Pt3Gd (Pm-3m, No. 221) by DFT (r2SCAN) → interband ε2 (3 eV) 17, interband ε2 (5 eV) 11
La2SiBC (P21/m) by DFT (r2SCAN) → interband ε2 (0.5 eV) 23, interband ε2 (0.75 eV) 18, interband ε2 (1 eV) 22, interband ε2 (1.25 eV) 17, interband ε2 (1.5 eV) 14, interband ε2 (2 eV) 11